DFT results

Sr4Al5Ga in Amm2 / r²SCAN (remark: doubtful: the cell and its end members may not have kept one structure) / E_mix (ref. Sr2Ga3 and Sr2Al3, both Cmcm) -8.265 meV atom⁻¹
Sr4AlGa5 in Amm2 / PET-OMAD-S (machine-learned potential) (remark: doubtful: the cell and its end members may not have kept one structure) / E_mix (ref. Sr2Ga3 and Sr2Al3, both Cmcm) -4.426 meV atom⁻¹